## Na3Sc3USe8 (R-3m)
r²SCAN+rVV10 results
electron mass (in the ab plane): 4.8 m_e